Simulation summary

* germanium vacancy (V_Ge) near the interface of SiO$_{2}$ with (001)-oriented Si$_{0.75}$Ge$_{0.25}$ biaxially strained to match silicon, d$_{int}$ = 6.3 Å in Si$_{0.75}$Ge$_{0.25}$ (interface #1), 1NN shell: 1 Ge, 3 Si: r²SCAN (remark: one site in one model; the same calculation in HSE06 missed its lab check) ε(0/-1) − E$_{VBM}$, Si$_{0.75}$Ge$_{0.25}$ 0.18 eV